At the TASK on r2SCAN geometries level, Br-substituted β-Ga$_2$O$_3$ (C2/m, Br on O sites, Br/(Br+O) = 5.56 at.%, 3.2×10²¹ cm⁻³) (periodic array of neutral dopants, site beside 3 Ga (1 of them tetrahedral), at the undoped r2SCAN lattice, no spin-orbit coupling) (remark: not checked against measurements; forms that distort the whole host were lower) shows a dopant scattering potential for electrons (rms matrix element times cell volume, between states 0.87 Å⁻¹ apart and 1.74 eV from the band edge) of 61 eV Å³.
At the LAK on r2SCAN geometries level, an O atom (bonded to 1 In, 1 Ga and 1 Zn; 3.31 Å from the defect) at an O vacancy (charge +2; the missing O was bonded to 2 In and 1 Ga; nearest metals In at 2.1 Å, In at 2.3 Å, Ga at 2.7 Å, Ga at 3.3 Å and Ga at 3.9 Å) in low-density amorphous InGaZnO$_4$ (4.75 g/cm³) (remark: such values missed their lab check; a learned potential made the glass) shows a quadrupole coupling C_Q of ¹⁷O of 4.37 MHz.